{"compound": "lutetium bismuth oxide (LuBiO3)", "space_group": "Pnma, no. 62", "method": "r2SCAN+D3(BJ)", "CBM effective mass [m_0]": 0.70}
{"compound": "MoSi2-type PdTi2", "method": "DFT-LDA", "near-Fermi-level density of states (DOS, window half-width ≈ 0.2 eV) [states/eV per atom]": 0.655, "mean carrier speed at the Fermi energy [10⁵ m/s]": 4.061}
{"compound": "Zn3Al5", "space_group": "R-3m", "method": "GGA-PBEsol", "volume [Å³/atom]": 15.5}
{"compound": "Cd2HgS3", "space_group": "Cm", "system": "Se substituting for S (site 2 of 6), 1 in 18", "method": "HSE", "remark": "doubtful: it includes the strain energy of another functional's geometry", "substitution energy E_sub [eV]": 0.04}
{"compound": "AuGaS2", "space_group": "Cc", "system": "(010) surface, 4.2 Å film", "method": "HISS", "ionization potential (IP) [eV]": 6.52}
{"compound": "In4Au3PdZr4Mg4", "space_group": "P-43m, no. 215", "method": "GGA-PBEsol", "enthalpy of formation [eV per atom]": -0.40}
{"compound": "ordered Pt3Al0.5In0.5", "space_group": "Fm-3m, no. 225", "method": "SevenNet-0 (machine-learned potential)", "Poisson's ratio (Voigt–Reuss–Hill average)": 0.399, "polycrystalline longitudinal elastic wave velocity vl [km s⁻¹]": 4.074, "vt (polycrystal) [km s⁻¹]": 1.669, "Debye characteristic temperature from elastic data [K]": 223.5}
{"compound": "Ru2B3", "space_group": "P63/mmc", "system": "Al substituting for B (6-fold site), 1 in 24", "method": "GGA-PBEsol", "substitution energy E_sub [eV]": 1.74}
{"compound": "(10-10) intermetallic ZrNbMn4 surface", "space_group": "P-3m1, no. 164", "system": "8.3 Å thick layer", "method": "GGA-PBEsol", "remark": "doubtful", "surface energy per unit area [J/m2]": 2.85}
{"compound": "zirconium vanadium sulfide (ZrVS4)", "space_group": "Pc, no. 7", "system": "Bi_S (site 3 of 4), 1 out of 16", "method": "HSE", "total magnetization of the cell [μB]": 7.003, "largest atomic spin magnetic moment [μB]": 1.833}
{"compound": "Ga4In3PAs6", "space_group": "P1, no. 1", "system": "Ga_As^0 (site 2 of 6), periodic cell with 28 atoms", "method": "r²SCAN", "mean radial displacement of the defect's first coordination shell (positive outward) [Å]": -0.016, "maximum displacement of a host atom from its unrelaxed position [Å]": 0.156}
{"compound": "intermetallic Ca4Pd3Cu", "space_group": "Pmm2, no. 25", "method": "r²SCAN", "volume [Å³/atom]": 23.5}
{"compound": "6R-tantalum disulfide", "system": "Ge_Ta (site 2 of 2), 1 out of 8", "method": "r2SCAN+rVV10", "near-Fermi-level density of states (DOS, window half-width ≈ 0.4 eV) [states/eV per atom]": 0.381}
{"compound": "Sr2SnO4", "space_group": "P42/ncm", "system": "Lu substituting for Sr, 1 in 8", "method": "MACE-MPA-0 (machine-learned potential)", "substitution energy E_sub [eV]": -1.35}
{"compound": "indium gallium aluminum oxide (InGaAl2O6)", "space_group": "C2/c, no. 15", "method": "r2SCAN+D3(BJ)-ATM", "hole effective mass (harmonic mean over directions) [m_0]": 1.193}
{"compound": "strontium calcium iridium oxide (Sr3CaIrO6)", "space_group": "R-3c, no. 167", "system": "F_O, 1 out of 24", "method": "MS0", "total magnetization of the cell [μB]": 3, "largest atomic spin magnetic moment [μB]": 0.603}
{"compound": "Fe4Pt3Pd", "space_group": "P-1", "method": "r²SCAN", "magnetic moment [μ_B/atom]": 1.79}
{"compound": "niobium gallium carbide (Nb4GaC2)", "space_group": "R-3m, no. 166", "system": "Ga_C^0, 28-atom cell, chemical potentials of the pure elements", "method": "r2SCAN+SOC", "E_f [eV]": 4.97}
{"compound": "(11-20) vanadium digermanide surface", "space_group": "P6_222, no. 180", "system": "4.0 Å thick layer", "method": "r²SCAN", "work function φ [eV]": 4.56}
{"compound": "intermetallic Lu3Ru2Ni", "space_group": "P4/mmm, no. 123", "method": "HISS", "near-Fermi-level density of states (DOS, window half-width ≈ 0.4 eV) [states/eV per atom]": 0.353}
{"compound": "AlB2-type zirconium diboride", "system": "Ru_Zr, 1 out of 8", "method": "OFR2", "near-Fermi-level density of states (DOS, window half-width ≈ 0.4 eV) [states/eV per atom]": 0.236}
{"compound": "Sb2AsS2", "space_group": "C2/m, no. 12", "system": "Mn_Sb (3-fold site), 1 out of 12", "method": "r2SCAN+rVV10", "remark": "doubtful: it includes the strain energy of another functional's geometry", "substitution energy E_sub [eV]": 0.13}
{"compound": "manganese", "space_group": "I-43m, no. 217", "method": "BEEF-vdW", "near-Fermi-level density of states (DOS, window half-width ≈ 0.4 eV) [states/eV per atom]": 1.365, "electron spin polarization in an energy window around EF [%]": 2.76, "largest atomic spin magnetic moment [μB]": 2.195, "lab value": "ordered moment = 1.9 μB (α-Mn, for Mn, first of four inequivalent Mn sites)"}
{"compound": "ordered HfSe1.5Te0.5", "space_group": "Cm, no. 8", "system": "Cu_i^0, 36-atom cell, chemical potentials of the pure elements", "method": "rVV10", "E_f [eV]": 0.69}
{"compound": "ordered Mg0.5Hg0.5S", "space_group": "I-42d, no. 122", "system": "V_Mg^0, periodic cell with 40 atoms", "method": "HSE", "calculated max. energy gap near EF [eV]": 1.823, "calculated occupied-unoccupied gap [eV]": 0.000, "total magnetization of the cell [μB]": 2, "largest atomic spin magnetic moment [μB]": 0.278}
{"compound": "manganese rhodium sulfide (MnRh2S4)", "space_group": "I4_1/amd, no. 141", "system": "Al_Rh, 1 out of 8", "method": "HSE", "substitution energy E_sub [eV]": -1.48}
{"compound": "CaLa4Se5", "space_group": "I4/m", "system": "Te substituting for Se (next to 1 Ca and 5 La), 1 in 15", "method": "N12", "near-Fermi-level density of states (DOS, window half-width ≈ 0.4 eV) [states/eV per atom]": 0.850}
{"compound": "titanium gallium carbide (Ti3GaC)", "space_group": "Cmmm, no. 65", "system": "Ga_i^0, 30-atom cell, chemical potentials of the pure elements", "method": "SevenNet-0 (machine-learned potential)", "E_f [eV]": 0.87}
{"compound": "intermetallic Cu3Al", "space_group": "C2/m, no. 12", "method": "r²SCAN", "lattice parameter a [Å]": 5.104, "unit-cell edge length b [Å]": 7.414, "c-axis lattice parameter [Å]": 3.523, "mass density [g/cm3]": 7.490, "mean nearest-neighbour distance [Å]": 2.552, "mean nearest-neighbour (NN) distance of aluminum for a coordination number of 12 [Å]": 2.575}
{"compound": "calcium iron silicide (CaFe2Si2)", "space_group": "I4/mmm, no. 139", "method": "HSE", "remark": "doubtful: it includes the strain energy of another functional's geometry", "enthalpy of formation [eV per atom]": -0.26}
{"compound": "intermetallic Lu3NiGa2In3", "space_group": "P-62m, no. 189", "method": "BEEF-vdW", "remark": "doubtful: it includes the strain energy of another functional's geometry", "enthalpy of formation [eV per atom]": -0.46}
{"compound": "Pt2S2SeTe", "space_group": "P21/m", "method": "HSE06+D3(BJ)", "calculated max. energy gap near EF [eV]": 0.354, "calculated occupied-unoccupied gap [eV]": 0.354}